First-principles data

We ran transition-state theory on rev-vdW-DF2//r2SCAN+rVV10 on the reaction Cl* + H* → HCl(g) (recombinative desorption; both atoms leave one Ge atom) with both atoms from the first of two neighbouring top atoms that aren't dimerised (GeH-Cl and GeH-H) on otherwise H-covered Ge(001)-2×1 (2.56 nm² cell) (remark: r2SCAN+rVV10 missed its lab check on barriers) and found that its log10 of the rate constant in s⁻¹ at 300 °C is -0.2, its log10 of the rate constant in s⁻¹ at 400 °C is 1.9 and its log10 of the rate constant in s⁻¹ at 500 °C is 3.4.

When the point defect Zn_Ti in TiAlN2 (space group No. 141) (alloy with an ordered atomic arrangement) is calculated with r2SCAN meta-GGA (remark: not checked against measurements), the Zn impurity formation energy, referenced to bulk Zn and bulk Ti is 3.33 eV.

When Si3Ge (P-4m2) doped with boron to 2.5×10²⁰ cm⁻³ (2.08% of the germanium sites) (neutral dopants arranged periodically in an ordered alloy, fixed undoped r2SCAN cell, without spin-orbit interaction) is calculated with r2SCAN meta-GGA (remark: the same calculation in HSE06 missed its lab check), the m_opt (pristine host, rigid-band model, equal hole density) is 0.317 m0 and the unscreened ħω_p (undoped host, rigid bands, same hole concentration) is 1.05 eV.

When [WF6(H2O)] (solvent: water) (capped trigonal prismatic, singlet) is calculated with B3LYP-D4/C-PCM with 12 explicit outer waters (remark: a species often fell apart among outer waters), the average W–F bond length is 1.896 angstrom, the W–water bond distance (avg.) is 2.070 angstrom, the H-bond count with outer waters (solute as donor) is 2 and the number of hydrogen bonds donated to the solute by outer-shell water molecules is 1.

When an O atom (bonded to 1 In, 1 Ga and 1 Zn; 3.37 Å from the defect) at interstitial H (charge -1; as H on metal; nearest metals In at 1.8 Å, Ga at 2.7 Å, Zn at 2.8 Å, Ga at 3.1 Å and In at 3.3 Å) in amorphous InGaZnO4 of low density (4.75 g/cm³) is calculated with r2SCAN meta-GGA (remark: not checked against measurements; a learned potential made the glass; usually not the lowest form at this charge; without the cell's charged background, about 0.2 eV higher per unit of positive charge; with the core hole its sign may differ), the ΔE_B(O 1s, initial state) with respect to the pristine-film O average is 0.06 eV and the O 1s binding energy shift without final-state effects, relative to the same atom in the absence of the defect is 0.15 eV.

We ran r2SCAN meta-GGA on F trapped at a vacancy of Si in TaSi2 (space group P6222) (F next to 1 Si and 1 Ta) (remark: not checked against measurements) and found that its binding energy of interstitial fluorine to the vacancy excluding ZPE (positive for attraction) is 2.76 eV and its E_bind(F_i–vacancy) incl. ZPE (attraction positive) is 2.78 eV.

We ran r2SCAN + T-matrix and Boltzmann transport on the phosphorus monovacancy (V_P) in zincblende BP (space group No. 216) (charge +1, defect conc. 1E20 cm-3, w/o free-carrier scattering) (remark: this method missed its lab check on dopants that give free carriers; a lower structure may have been missed; this charge state may not be the stable one) and found that its lattice thermal conductivity reduction at room temperature is 69 % and its defect contribution to the thermal resistivity at room temperature is 4.7 m K/kW.

When a parallel bilayer of Bi2Se3 on InSe in AbbA BcAbC stacking (registry given bottom first, anions in caps, strained to a shared lattice constant a) is calculated with HSE06-D3(BJ) on r2SCAN+rVV10 geometries (remark: not checked against measurements; rough at this method's coarser settings), the potential step (top vacuum minus bottom vacuum) is 9.2 mV.

When the gas-phase reaction CoCp(CO)2 + C6H5OH → Co(OC6H5)(CO)2 + CpH (second reactant: a molecular model of a phenolic hydroxyl; surface modeled: an oxidised carbon mask, or a resist) is calculated with transition-state theory with Eckart tunneling on r2SCAN-D4//ωB97X-D3(BJ) (remark: not checked against measurements; needs a change of spin, so may be far slower), the log10 of the HPL rate coefficient (cm³ molecule⁻¹ s⁻¹) on the triplet PES at 100 °C is -31.0, the log10 of the HPL rate coefficient (cm³ molecule⁻¹ s⁻¹) on the triplet PES at 200 °C is -27.5, the log10 of the HPL rate coefficient (cm³ molecule⁻¹ s⁻¹) on the triplet PES at 300 °C is -25.3 and the log10 of the HPL rate coefficient (cm³ molecule⁻¹ s⁻¹) on the triplet PES at 400 °C is -23.7.

We ran RPBE//rev-vdW-DF2 on the reaction CH3C(N)CH2O* → CH3C(N)CHO* + H* on Cu(111) (remark: not checked against measurements) and found that its energy of reaction with all species adsorbed separately is 0.07 eV.

We ran DFT-LDA on a 5-layer stack of WSe2 in AbA BcB CaC AbA CaC stacking (bottom-up stacking notation, uppercase anions) (remark: not checked against measurements) and found that its interlayer distance between the facing atomic planes of layers 1 and 2 from the bottom is 3.079 angstrom, its interlayer distance between the facing atomic planes of layers 2 and 3 from the bottom is 3.085 angstrom, its interlayer distance between the facing atomic planes of layers 3 and 4 from the bottom is 3.085 angstrom and its interlayer distance between the facing atomic planes of layers 4 and 5 from the bottom is 3.078 angstrom.

We ran DFT (PBEsol) on the band of the bend of OH bonded to two Al (the highest in wavenumber of 4 such; 6 modes per cell) at the reacting site before the step O-H* + O-MoF5* → (O)2MoF4* + HF (earlier: MoF6 binds at O-H and loses F as HF) on OH-terminated α-Al2O3(0001) with 15.3 bridging OH nm⁻² (slab model with a cell area of 1.4 nm²) (remark: not checked against measurements) and found that its I_IR per cell (E ⊥ surface) is 65 km/mol.

When a Zn atom (neighbours O at 1.92, 2.02, 2.05 and 2.43 Å; H at 1.70 Å; nearest metal Ga at 3.13 Å; 1.7 Å from the defect) at interstitial H (charge 0; as H on metal; nearest metals Zn at 1.7 Å, Ga at 2.5 Å, Ga at 2.8 Å, Ga at 2.9 Å and In at 2.9 Å) in a-InGaZnO (In:Ga:Zn = 1:2:1) is calculated with HSE06 on r2SCAN geometries (remark: a learned potential made the glass; this form is never the stable one in HSE06), the atomic s spin population ρ_s in the PAW sphere is 0.010 electrons, the p-orbital spin population in the atom's PAW sphere is 0.026 electrons and the l = 2 spin population in the atom's PAW augmentation sphere is 0.062 electrons.

We ran r2SCAN with HSE06 band edges on the point defect N_O in tetragonal rutile SnO2 (optimal growth conditions for doping, N at -1.03 eV and O at -2.81 eV on a chemical-potential scale where the pure elements are 0) (remark: not checked against measurements) and found that its E_f(q = 0, E_F = E_VBM) is 2.82 eV, its E_f(q = -1, E_F = E_VBM) is 5.41 eV and its defect formation energy at mid-gap is 2.82 eV.

We ran HSE06 on r2SCAN geometries on an O atom (bonded to 3 In and 1 Ga; 3.44 Å from the defect) at an O vacancy (charge +2; the missing O was bonded to 2 In and 2 Zn; nearest metals In at 2.2 Å, In at 2.3 Å, Zn at 2.4 Å, Zn at 2.8 Å and Zn at 3.0 Å) in a-InGaZnO (In:Ga:Zn = 3:1:1) (remark: such values missed their lab check; a learned potential made the glass) and found that its oxygen-17 quadrupolar coupling C_Q is -1.55 MHz.

When Y,Nb-codoped polar orthorhombic ZrO2 (Pca2₁) with 6.25% Y and 6.25% Nb on the cation sites (0 GPa, Zr28Y2Nb2O64 quasirandom supercell, single configuration) is calculated with DFT (PBEsol) (remark: not checked against measurements), the a-axis lattice parameter is 5.262 angstrom, the lattice constant b is 5.059 angstrom and the c lattice parameter is 5.080 angstrom.

We ran HSE06 on r2SCAN+rVV10 geometries on an M-phase (P21/c) HfO2 (-111) film with 3 layers of metal ions and vacuum on both sides (without adsorbed species) (remark: not checked against measurements) and found that its γ_surf (mean of both faces) is 1.13 J/m², its ΔE vs. bulk monoclinic (P21/c) is 511.5 meV per cation and its magnitude of the vacuum potential step across the slab is 0.00 eV.

When the gas-phase dissociation Cu(NH2)(acac)⁻ → Cu(NH2)⁻ + acac (acac: acetylacetonato) is calculated with ωB97M-V//ωB97X-D3(BJ) (remark: not checked against measurements; the double hybrid and the other functionals disagree), the energy of dissociation at 0 K is 4.10 eV.

When the aqueous conversion of [Ag(C2O4)(H2O)2]⁻ (roughly tetrahedral, singlet, ligand bound by 2 carboxyl O) to [Ag(C2O4)(H2O)]⁻ (trigonal planar, singlet, ligand bound by 2 carboxyl O) (balanced by liquid water; ligand, in any protonation state: oxalate) is calculated with PBE0-D3(BJ)/SMD//B3LYP-D4 with no outer waters (remark: not checked against measurements), the standard Gibbs energy change at 25 °C is -6.2 kJ/mol.

When Si–O hydrolysis of SiGe oxide by liquid water (cluster model: SiF3-OGe(OH)3) (3 additional explicit water molecules, pure water, associative mechanism) is calculated with ωB97M-V/C-PCM//B3LYP-D4 (remark: this method missed its lab check), the G_rel of the reactant complex (RC) at 25 °C, with the infinitely separated reactants set to zero is 11.9 kJ/mol, the Gibbs energy of activation Δ‡G for TS1 measured from the isolated reactants (formation of the Si-O bond, 25 °C) is 21.0 kJ/mol, the Gibbs free energy of the first intermediate (adduct) relative to the separated reactants at 25 °C is 15.6 kJ/mol, the G(TS2) − G(separated reactants) for H transfer at 25 °C is 28.2 kJ/mol, the ΔG of the second intermediate vs. separated reactants (adduct, 25 °C) is 17.5 kJ/mol and the Gibbs free energy change at 25 °C from the isolated reactants to the third transition state (transfer of hydrogen) is 27.3 kJ/mol.

When Cl on O's site in monoclinic ZrO2 (space group P21/c) (charge 0, spin 1/2, on the O site with 3 Zr at a mean 2.09 Å, about C1 symmetry, nucleus: Zr with 7 O at 2.06 to 2.30 Å, 3.3 Å from the atom with the most spin) is calculated with r2SCAN on HSE06 geometries (remark: not checked against measurements), the ⁹¹Zr quadrupole coupling constant C_Q is -20.6 MHz.

When the gas-phase dissociative electron attachment e⁻ + Ir(EtCp)(CO)2 → Ir(EtCp)(CO)⁻ + CO is calculated with ωB97M-V//ωB97X-D3(BJ) (remark: not checked against measurements), the E_th (thermochemical, 0 K) is 1.29 eV.

We ran transition-state theory on rev-vdW-DF2//r2SCAN+rVV10 on the reaction Mo(MeCp)(CO)2(NO) → O* + C8H7MoNO2* (Mo(MeCp)(CO)2(NO) = dicarbonyl(methylcyclopentadienyl)(nitrosyl)molybdenum) at a full inhibitor layer of acetic acid (bound by AcOH → C2H3O* + O* + ½ H2; 3.9 per nm²), less one molecule per cell, on bare Mo(110) (1.54 nm² cell, gas at 10 Pa) (remark: not checked against measurements; an unconfirmed saddle; with estimated vibrations) and found that its base-10 logarithm of the per-site net rate in s⁻¹ at 150 °C, assuming no competing reactions is 4.2, its base-10 logarithm of the per-site net rate in s⁻¹ at 250 °C, assuming no competing reactions is 4.2 and its base-10 logarithm of the per-site net rate in s⁻¹ at 350 °C, assuming no competing reactions is 4.1.

When polar o-ZrO2 with 6.25% of the cations replaced by Ti ((111) film, +1% biaxial strain, Zr30Ti2O64 SQS cell, homogeneous polarization switching via the tetragonal phase) is calculated with r2SCAN+rVV10, the transition-state volume per cation is 34.00 Å3 and the calculated bandgap (at the transition state) is 3.55 eV.